r²SCAN, of the electrons alone predicts that rhombohedral sodium yttrium sulfide (space group No. 166) has a birefringence δ of 0.253 and a n of 2.186.
r²SCAN, of the electrons alone gives tetragonal Ba2SeCl2 (space group No. 139) a birefringence δ of 0.048 and a n of 2.117.
r²SCAN, of the electrons alone, at long wavelengths predicts that tetragonal LaBiO2Cl2 (space group No. 129) has a birefringence δ of 0.164 and a n of 2.223.
r²SCAN, of the electrons alone, at long wavelengths predicts that NaSnP (space group P3m1) has a birefringence δ of 0.665 and a n of 3.004.
r²SCAN, of the electrons alone, at long wavelengths predicts that Li2TiCl6 (space group C2/m) has a birefringence δ of 0.128 and a n of 1.893.
r²SCAN, of the electrons alone, at long wavelengths predicts that orthorhombic LiCaN (space group No. 62) has a birefringence δ of 0.072 and a n of 2.296.
HSE06, of the electrons alone, at long wavelengths predicts that tetragonal LiBeAs (space group No. 129) has a birefringence δ of 0.313 and a n of 2.857.
Experiment gives TlGaSe2 (C2/c) a refractive index of 2.9 (single crystal, at 633 nm, light polarisation listed as parallel, [001] acoustic wave). r²SCAN, of the electrons alone gives TlGaSe2 (space group I4/mcm) a birefringence δ of 0.171 and a n of 2.918.
r²SCAN, of the electrons alone, at long wavelengths gives TlI2 (space group P-1) a birefringence δ of 1.775 and a n of 2.880.
HSE06, of the electrons alone, at long wavelengths predicts that monoclinic bismuth scandate has a birefringence δ of 0.092 and a n of 2.197.
LDA, of the electrons alone, at long wavelengths gives triclinic Sc2ZrO5 (space group No. 2) a birefringence δ of 0.036.
r²SCAN, of the electrons alone, at long wavelengths gives hexagonal KTlTe2 (space group No. 187) a birefringence δ of 0.547 and a n of 2.510.
r²SCAN, of the electrons alone, at long wavelengths gives monoclinic InMoO4 (space group No. 12) a birefringence δ of 0.768 and a n of 2.584.
r²SCAN, of the electrons alone, at long wavelengths predicts that SnBr2 (space group Pnma) has a birefringence δ of 0.271 and a n of 2.340.
r²SCAN, of the electrons alone, at long wavelengths predicts that monoclinic MgBe2Cl6 (space group No. 14) has a birefringence δ of 0.082 and a n of 1.672.
r²SCAN, of the electrons alone, at long wavelengths gives trigonal NaLiZnS2 (space group No. 156) a birefringence δ of 0.093.